First-principles data

HfO2 in the monoclinic P21/c phase with cation-site fractions of 6.25% La and 3.12% Ce and a compensating O-site vacancy fraction of 1.56%, 0 GPa, Hf29La2CeO63 quasirandom supercell, single configuration
functional: DFT-PBEsol
remark: not checked against measurements
mean electronic dielectric constant: 5.05

dissociation of adsorbed AlH(CH3) into adsorbed Al(CH3) and H on the Al/Co-terminated CoAl(110) surface
functional: r2SCAN+rVV10//rev-vdW-DF2
remark: this method puts whole depositions too far uphill; the slab's lower magnetic state isn't used
reaction energy with each species adsorbed separately: -0.09 eV

gaseous InOBr⁻, doublet, anion of: bromooxoindium
functional: ωB97X-D3(BJ)
mode 1 harmonic frequency (3 modes sorted low to high): 88 cm⁻¹
mode 2 harmonic frequency (3 modes sorted low to high): 170 cm⁻¹
mode 3 harmonic frequency (3 modes sorted low to high): 517 cm⁻¹

hydroxylated α-cristobalite SiO2(101) (single silanols, 4.9 OH/nm²), O atom (bonded to O and Si of the surface) of adsorbed atomic O, coverage = 0.61/nm2
functional: r2SCAN on r2SCAN+rVV10 geometries
remark: at best metastable, as a reacted form is lower; a bond of the surface opens; less sure, as electrons probably drifted into a level that the hole pulls down
O Bader charge (core-hole state, incl. hole charge): -0.44 e
screening electrons gained by the adsorbate with the core hole (Bader count, which overstates charge transfer): 0.64

[In(C2H3O3)(H2O)4]²⁺(aq), octahedral, singlet, ligand bound by 1 alcohol OH and 1 carboxyl O, protonated at coordinated alcohol O; ligand, in any protonation state: glycolate
functional: B3LYP-D4/C-PCM with no outer waters
O–H distance for the bond involving the most positive hydrogen atom: 0.975 Å
ZPVE: 407.4 kJ/mol
ligancy of In: 6

clean Co(0001) surface, reaction HfCp(OMe)3 → Hf(OMe)3* + C5H5* (HfCp(OMe)3 = (cyclopentadienyl)trimethoxohafnium), lateral cell area 0.84 nm², under 10 Pa of gas
functional: transition-state theory on optB88-vdW//r2SCAN+rVV10
remark: r2SCAN+rVV10 missed its lab check on sticking probabilities; crowded by its periodic images; the saddle covers only part of the step; the saddle may be that of another motion; with estimated vibrations
decadic logarithm of the rate coefficient in s⁻¹ for reaction out of the adsorbed state at 250 °C: 6.8

IrSi [Pnma, orthorhombic], bound N–vacancy pair, with the vacancy on the Si site,
functional: PBEsol on rescaled r2SCAN geometries
remark: not checked against measurements
log₁₀ cv for 50% N trapping at 100 °C (cv in vacancies per host atom): -16.2
log₁₀ cv for 50% N trapping at 400 °C (cv in vacancies per host atom): -9.3
log₁₀ cv for 50% N trapping at 800 °C (cv in vacancies per host atom): -6.1

pseudomorphic V film on Re(0001)
functional: r2SCAN+rVV10
remark: this method missed its lab check on wetting
incremental formation energy per atom of layer 1 vs. unstrained bulk metal (negative values indicate wetting): 0.03 eV
incremental formation energy per atom of layer 2 vs. unstrained bulk metal: -0.11 eV
incremental formation energy per atom of layer 3 vs. unstrained bulk metal: 0.07 eV
Δγ = (EML/sub − E_sub − N E_bulk)/A: 0.06 J m-2
mean adatom binding energy in the first ML, gas-phase atom reference (positive = bound): 4.89 eV
energy cost per atom of placing the first monolayer in the second layer, with the substrate's top layer above it: -0.17 eV

adsorbed AlBrI2 on the Al-terminated γ-TiAl(110) surface
functional: rev-vdW-DF2
remark: some starts fell apart, so it may be short-lived
ΔE_ZPE upon adsorption: 0 eV
net atoms-in-molecules (AIM) charge of the adsorbate: -1.25 e
ΔWF on adsorption, 1.37 nm² per adsorbate: 0.43 eV
harmonic ν_max of the adsorbate: 282 cm⁻¹

amorphous In-Ga-O with In:Ga = 1:1, nearest metal to an H on metal at an O vacancy holding one H (charge +1)
functional: LAK on r2SCAN geometries
remark: such values missed their lab check, which had only other elements; a learned potential made the glass; some sites include a lasting rearrangement of the glass
4-site mean of the magnitude of C_Q = eQV_zz/h for In-115 where the atom in question is In: 238 MHz
¹¹⁵In C_Q magnitude (min. of 4 In sites): 203 MHz
upper end of the range of ¹¹⁵In C_Q magnitudes at 4 indium sites: 282 MHz
SD (1σ) of abs(C_Q) for ¹¹⁵In over 4 In sites: 35 MHz

bare NiSi(010), in the setting Pnma, whose b is the shortest axis, HfCl4 adsorbed, 1.13 nm² cell
functional: r2SCAN+rVV10
remark: not checked against measurements; includes a rearrangement of the surface; the slab has a lower form
molecular ΔE_ads (negative for binding): -2.23 eV

gas-phase dissociative ionization e⁻ + SiH2Et2 → SiH2Et⁺ + C2H5 + 2 e⁻
functional: B2GP-PLYP-D3(BJ)//ωB97X-D3(BJ)
remark: not checked against measurements
Eth (thermochemical, 0 K): 10.61 eV

ligand substitution [Zn(H2O)6]²⁺ + CO3²⁻ ⇄ [Zn(HCO3)(OH)(H2O)4]⁰ + H2O in aqueous medium, ligand, in any protonation state: carbonate
functional: r2SCAN-D4/SMD//B3LYP-D4 with 12 explicit outer waters
remark: the same calculation in ωB97M-V/SMD missed its lab check; the method's mean absolute error on like measurements is 1.9 log units
log10 K_assoc at T = 25 °C: 5.8

aqueous [Fe(C3H4N2)(OH)(H2O)4]²⁺, octahedral, sextet, ligand bound by 1 ring N, protonated at ring N; ligand, in any protonation state: imidazole
functional: ωB97M-V/SMD//B3LYP-D4 with no outer waters
intrinsic atomic orbital partial charge on iron: 1.89 e
intrinsic atomic orbital charge on the imidazole ligand: 0.20 e
average intrinsic atomic orbital (IAO) charge per coordinated water molecule: 0.12 e
OH ligand charge (IAO): -0.55 e
partial charge on the most positive H atom from intrinsic atomic orbital analysis: 0.447 e
atomic spin population of iron: 4.30

amorphous In-Zn oxide (In:Zn = 1:1), O atom (bonded to 2 In and 1 Zn; 2.77 Å from the defect) at an O vacancy holding two H (charge +2; as one H on metal and a hydroxyl; the missing O was bonded to 4 In; nearest metals In at 2.0 Å, In at 2.1 Å, In at 2.4 Å, In at 2.6 Å and In at 3.5 Å)
functional: HSE06 on r2SCAN geometries
remark: such values missed their lab check; a learned potential made the glass
¹⁷O C_Q: 5.07 MHz

interstitial fluorine just below the Al/Ni-terminated (110) surface of NiAl, 1.4 fluorine atoms per nm², in the most stable of the sites lying up to 2.15 Å under the surface
functional: RPBE on rescaled rev-vdW-DF2 geometries
remark: the same calculation in rev-vdW-DF2 missed its lab check on pure metals
absorption energy of fluorine with respect to gaseous HF minus half a molecule of H2 (negative values are exothermic): 2.63 eV